With optB86b-vdW on r²SCAN geometries, we obtain for vacancy-mediated migration of Mg in V2AlC (P63/mmc, hexagonal) (on the Al sublattice, in a pair with one Al vacancy) (remark: the same calculation in r2SCAN missed its lab check; diffusion in real samples may be far faster) an activation energy of diffusion with equilibrium vacancies (against bulk Al) of 3.72 eV.
Calculations on vacancy-mediated migration of Pt in NiSi2 (Fm-3m, cubic) (Si sublattice, paired with V_Si, rich limits at the elemental references or the onset of spontaneous vacancy formation, other compounds not considered) with optB86b-vdW on r²SCAN geometries (remark: the same calculation in r2SCAN missed its lab check; a lower, disordered structure isn't counted; may not be converged with the cell's size; an upper bound; diffusion in real samples may be far faster) yield an activation energy of diffusion with equilibrium vacancies (Ni-rich) of 2.01 eV and an activation energy of diffusion with equilibrium vacancies (Si-rich) of 2.50 eV.
With PBEsol on r²SCAN geometries, we obtain for La migration by the vacancy mechanism in Ta (Im-3m) (on Ta's site, paired with a vacancy of Ta) (remark: the same calculation in r2SCAN missed its lab check on differences between solutes) an activation energy of diffusion with equilibrium vacancies of 3.40 eV and an activation energy of diffusion at a fixed vacancy concentration of 0.13 eV.
With PBEsol on r²SCAN geometries, we obtain for vacancy-mediated migration of Mn in Ru2Al3 (I4/mmm, tetragonal) (Al sublattice, paired with V_Al, rich limits at the elemental references or the onset of spontaneous vacancy formation, other compounds not considered) (remark: the same calculation in r2SCAN missed its lab check; an upper bound; diffusion in real samples may be far faster) an activation energy of diffusion with equilibrium vacancies (Ru-rich) of 2.87 eV and an activation energy of diffusion with equilibrium vacancies (Al-rich) of 3.99 eV.
With PBEsol on r²SCAN geometries, we obtain for vacancy-mediated migration of W in OsAl (Pm-3m, cubic) (Al sublattice, paired with V_Al, rich limits at the elemental references or the onset of spontaneous vacancy formation, other compounds not considered) (remark: the same calculation in r2SCAN missed its lab check; diffusion in real samples may be far faster) an activation energy of diffusion with equilibrium vacancies (Os-rich) of 7.73 eV and an activation energy of diffusion with equilibrium vacancies (Al-rich) of 8.43 eV.
Calculations on Li migration by the vacancy mechanism in Ti3SiC2 (P63/mmc) (on Si's site, paired with a vacancy of Si) with optB86b-vdW on r²SCAN geometries (remark: the same calculation in r2SCAN missed its lab check; diffusion in real samples may be far faster) yield an activation energy of diffusion with equilibrium vacancies (against bulk Si) of 3.19 eV.
With optB86b-vdW on r²SCAN geometries, we obtain for Mg migration by the vacancy mechanism in Ta2N (P-31m) (on Ta's site, paired with a vacancy of Ta, rich limits set by the pure elements or spontaneous vacancies, ignoring other compounds) (remark: the same calculation in r2SCAN missed its lab check; diffusion in real samples may be far faster) an activation energy of diffusion with equilibrium vacancies (Ta-rich) of 6.35 eV and an activation energy of diffusion with equilibrium vacancies (N-rich) of 4.80 eV.
With RPBE on r²SCAN geometries, we obtain for vacancy-mediated migration of Cd in TaSi2 (P6222, hexagonal) (Si sublattice, paired with V_Si, rich limits at the elemental references or the onset of spontaneous vacancy formation, other compounds not considered) (remark: the same calculation in r2SCAN missed its lab check; diffusion in real samples may be far faster) an activation energy of diffusion with equilibrium vacancies (Ta-rich) of 1.94 eV and an activation energy of diffusion with equilibrium vacancies (Si-rich) of 2.61 eV.
Calculations on vacancy-mediated migration of K in ZrSi2 (Cmcm, orthorhombic) (on Si's site, paired with a Si vacancy, axes c < a < b, rich limits from the pure elements or spontaneous vacancy formation, competing phases ignored) with PBEsol on r²SCAN geometries (remark: the same calculation in r2SCAN missed its lab check; diffusion in real samples may be far faster) yield an activation energy of diffusion with equilibrium vacancies (Zr-rich) of 0.81 eV and an activation energy of diffusion with equilibrium vacancies (Si-rich) of 1.95 eV.
Calculations on vacancy-mediated migration of Be in Mo3Si (Pm-3n, cubic) (Mo sublattice, paired with V_Mo, rich limits at the elemental references or the onset of spontaneous vacancy formation, other compounds not considered) with PBEsol on r²SCAN geometries (remark: the same calculation in r2SCAN missed its lab check; an upper bound; diffusion in real samples may be far faster) yield an activation energy of diffusion with equilibrium vacancies (Mo-rich) of 3.77 eV and an activation energy of diffusion with equilibrium vacancies (Si-rich) of 3.28 eV.
With r²SCAN, we obtain for vacancy-mediated migration of Ir in NiSi (Pnma, orthorhombic) (Ir on an Si site next to an Si vacancy, the lowest-energy complex having Ir shifted to Ni's site, axis order b < a < c, μ limits set by elemental references or spontaneous vacancies, other phases excluded) (remark: this method missed its lab check; diffusion in real samples may be far faster) an activation energy of diffusion with equilibrium vacancies (Ni-rich) of 1.28 eV and an activation energy of diffusion with equilibrium vacancies (Si-rich) of 2.23 eV.
Calculations on vacancy-mediated migration of Ga in Ni2Al3 (P-3m1, trigonal) (Al sublattice, paired with V_Al, rich limits at the elemental references or the onset of spontaneous vacancy formation, other compounds not considered) with PBEsol on r²SCAN geometries (remark: the same calculation in r2SCAN missed its lab check; an upper bound; diffusion in real samples may be far faster) yield an activation energy of diffusion with equilibrium vacancies (Ni-rich) of 2.67 eV and an activation energy of diffusion with equilibrium vacancies (Al-rich) of 3.71 eV.
With PBEsol on r²SCAN geometries, we obtain for vacancy-mediated migration of Re in NbAl3 (I4/mmm, tetragonal) (initial Re substitution on the Al sublattice with an Al vacancy, most stable pair places Re on a Nb site, chemical-potential bounds set by the pure elements or zero vacancy formation energy, no other compounds considered) (remark: the same calculation in r2SCAN missed its lab check; an upper bound; diffusion in real samples may be far faster) an activation energy of diffusion with equilibrium vacancies (Nb-rich) of 2.44 eV and an activation energy of diffusion with equilibrium vacancies (Al-rich) of 3.00 eV.
With RPBE on r²SCAN geometries, we obtain for vacancy-mediated migration of Be in RuSi (Pm-3m, cubic) (Ru sublattice, paired with V_Ru, rich limits at the elemental references or the onset of spontaneous vacancy formation, other compounds not considered) (remark: the same calculation in r2SCAN missed its lab check; an upper bound; diffusion in real samples may be far faster) an activation energy of diffusion with equilibrium vacancies (Ru-rich) of 4.00 eV and an activation energy of diffusion with equilibrium vacancies (Si-rich) of 3.53 eV.
Calculations on vacancy-mediated migration of Zr in TiB2 (P6/mmm, hexagonal) (Ti sublattice, paired with V_Ti, rich limits at the elemental references or the onset of spontaneous vacancy formation, other compounds not considered) with r²SCAN (remark: this method missed its lab check; may not be converged with the cell's size; diffusion in real samples may be far faster) yield an activation energy of diffusion with equilibrium vacancies (Ti-rich) of 11.53 eV and an activation energy of diffusion with equilibrium vacancies (B-rich) of 8.17 eV.
With optB86b-vdW on r²SCAN geometries, we obtain for vacancy-mediated migration of Sn in Mo2C (Pbcn, orthorhombic) (on the Mo site, paired with a V_Mo, axes a < c < b, rich limits from the pure elements or spontaneous vacancy formation, competing phases ignored) (remark: the same calculation in r2SCAN missed its lab check; diffusion in real samples may be far faster) an activation energy of diffusion with equilibrium vacancies (Mo-rich) of 5.16 eV and an activation energy of diffusion with equilibrium vacancies (C-rich) of 4.88 eV.
With optB86b-vdW on r²SCAN geometries, we obtain for vacancy-mediated migration of Be in NbC (Fm-3m, cubic) (C sublattice, paired with V_C, rich limits at the elemental references or the onset of spontaneous vacancy formation, other compounds not considered) (remark: the same calculation in r2SCAN missed its lab check; sensitive to the numerical settings; diffusion in real samples may be far faster) an activation energy of diffusion with equilibrium vacancies (Nb-rich) of 2.47 eV and an activation energy of diffusion with equilibrium vacancies (C-rich) of 2.60 eV.
With RPBE on r²SCAN geometries, we obtain for vacancy-mediated migration of Bi in Rh (Fm-3m, cubic) (on the Rh sublattice, in a pair with one Rh vacancy) (remark: the same calculation in r2SCAN missed its lab check on differences between solutes) an activation energy of diffusion with equilibrium vacancies of 2.94 eV and an activation energy of diffusion at a fixed vacancy concentration of 1.19 eV.
With PBEsol on r²SCAN geometries, we obtain for K migration by the vacancy mechanism in CuAl2 (I4/mcm) (on Al's site, paired with a vacancy of Al, rich limits set by the pure elements or spontaneous vacancies, ignoring other compounds) (remark: the same calculation in r2SCAN missed its lab check; diffusion in real samples may be far faster) an activation energy of diffusion with equilibrium vacancies (Cu-rich) of 1.82 eV and an activation energy of diffusion with equilibrium vacancies (Al-rich) of 2.08 eV.
With RPBE on r²SCAN geometries, we obtain for vacancy-mediated migration of Ge in IrO2 (P42/mnm, tetragonal) (Ir sublattice, paired with V_Ir, rich limits at the elemental references or the onset of spontaneous vacancy formation, other compounds not considered) (remark: the same calculation in r2SCAN missed its lab check; diffusion in real samples may be far faster) an activation energy of diffusion with equilibrium vacancies (Ir-rich) of 6.30 eV and an activation energy of diffusion with equilibrium vacancies (O-rich) of 4.47 eV.
Calculations on vacancy-mediated migration of Ir in Ti (P63/mmc, hexagonal) (on the Ti sublattice, in a pair with one Ti vacancy) with PBEsol on r²SCAN geometries (remark: the same calculation in r2SCAN missed its lab check on differences between solutes; a lower path may be missing) yield an activation energy of diffusion with equilibrium vacancies of 2.85 eV and an activation energy of diffusion at a fixed vacancy concentration of 0.64 eV.
Calculations on vacancy-mediated migration of In in Re (P63/mmc, hexagonal) (on the Re sublattice, in a pair with one Re vacancy) with r²SCAN (remark: this method missed its lab check on differences between solutes) yield an activation energy of diffusion with equilibrium vacancies of 4.72 eV and an activation energy of diffusion at a fixed vacancy concentration of 1.47 eV.
With PBEsol on r²SCAN geometries, we obtain for vacancy-mediated migration of Zn in Ti2CN (I41/amd, tetragonal) (ordered alloy, substitutional on the Ti site, paired with a Ti vacancy) (remark: the same calculation in r2SCAN missed its lab check; diffusion in real samples may be far faster) an activation energy of diffusion with equilibrium vacancies (against bulk Ti) of 10.06 eV.
With r²SCAN, we obtain for vacancy-mediated migration of Pt in Mo3Al (Pm-3n, cubic) (Mo sublattice, paired with V_Mo, rich limits at the elemental references or the onset of spontaneous vacancy formation, other compounds not considered) (remark: this method missed its lab check; an upper bound; diffusion in real samples may be far faster) an activation energy of diffusion with equilibrium vacancies (Mo-rich) of 5.84 eV and an activation energy of diffusion with equilibrium vacancies (Al-rich) of 5.50 eV.
Calculations on vacancy-mediated migration of Cd in Ni3Si (Pm-3m, cubic) (Ni sublattice, paired with V_Ni, rich limits at the elemental references or the onset of spontaneous vacancy formation, other compounds not considered) with RPBE on r²SCAN geometries (remark: the same calculation in r2SCAN missed its lab check; an upper bound; diffusion in real samples may be far faster) yield an activation energy of diffusion with equilibrium vacancies (Ni-rich) of 2.09 eV and an activation energy of diffusion with equilibrium vacancies (Si-rich) of 1.53 eV.
With PBEsol on r²SCAN geometries, we obtain for vacancy-mediated migration of Cd in TaN (P-6m2, hexagonal) (N sublattice, paired with V_N, rich limits at the elemental references or the onset of spontaneous vacancy formation, other compounds not considered) (remark: the same calculation in r2SCAN missed its lab check; may not be converged with the cell's size; a structure wasn't relaxed in its final electronic state; diffusion in real samples may be far faster) an activation energy of diffusion with equilibrium vacancies (Ta-rich) of 4.96 eV and an activation energy of diffusion with equilibrium vacancies (N-rich) of 7.63 eV.
With RPBE on r²SCAN geometries, we obtain for Nb migration by the vacancy mechanism in MoN (Pnma) (on Mo's site, paired with a vacancy of Mo, axes b < c < a, rich limits set by the pure elements or spontaneous vacancies, ignoring other compounds) (remark: the same calculation in r2SCAN missed its lab check; the perfect host can distort, which makes this less sure; diffusion in real samples may be far faster) an activation energy of diffusion with equilibrium vacancies (Mo-rich) of 3.23 eV and an activation energy of diffusion with equilibrium vacancies (N-rich) of 2.79 eV.
Calculations on Sb migration by the vacancy mechanism in NiAl (Pm-3m) (on Al's site, paired with a vacancy of Al, rich limits set by the pure elements or spontaneous vacancies, ignoring other compounds) with RPBE on r²SCAN geometries (remark: the same calculation in r2SCAN missed its lab check; an upper bound; diffusion in real samples may be far faster) yield an activation energy of diffusion with equilibrium vacancies (Ni-rich) of 2.18 eV and an activation energy of diffusion with equilibrium vacancies (Al-rich) of 3.22 eV.
Calculations on La migration by the vacancy mechanism in RuTi (Pm-3m) (starting from La on Ru's site and a vacancy of Ru, whose lowest pair has La moved to Ti's site, rich limits set by the pure elements or spontaneous vacancies, ignoring other compounds) with RPBE on r²SCAN geometries (remark: the same calculation in r2SCAN missed its lab check; a structure wasn't relaxed in its final electronic state; may not be converged with the cell's size; an upper bound; diffusion in real samples may be far faster) yield an activation energy of diffusion with equilibrium vacancies (Ru-rich) of 5.42 eV and an activation energy of diffusion with equilibrium vacancies (Ti-rich) of 3.94 eV.
Calculations on vacancy-mediated migration of Rh in TiSi2 (Fddd, orthorhombic) (starting from an Rh_Si–V_Si pair, whose minimum-energy arrangement puts Rh on the Ti sublattice, a < b < c, rich limits fixed by elemental chemical potentials or vanishing vacancy formation energy, ignoring other compounds) with RPBE on r²SCAN geometries (remark: the same calculation in r2SCAN missed its lab check; diffusion in real samples may be far faster) yield an activation energy of diffusion with equilibrium vacancies (Ti-rich) of 1.77 eV and an activation energy of diffusion with equilibrium vacancies (Si-rich) of 2.55 eV.
With r²SCAN, we obtain for vacancy-mediated migration of Ga in HfC (Fm-3m, cubic) (C sublattice, paired with V_C, rich limits at the elemental references or the onset of spontaneous vacancy formation, other compounds not considered) (remark: this method missed its lab check; diffusion in real samples may be far faster) an activation energy of diffusion with equilibrium vacancies (Hf-rich) of 3.27 eV and an activation energy of diffusion with equilibrium vacancies (C-rich) of 4.72 eV.
Calculations on Re migration by the vacancy mechanism in RuAl (Pm-3m) (starting from Re on Ru's site and a vacancy of Ru, whose lowest pair has Re moved to Al's site, rich limits set by the pure elements or spontaneous vacancies, ignoring other compounds) with r²SCAN (remark: this method missed its lab check; an upper bound; diffusion in real samples may be far faster) yield an activation energy of diffusion with equilibrium vacancies (Ru-rich) of 3.84 eV and an activation energy of diffusion with equilibrium vacancies (Al-rich) of 2.42 eV.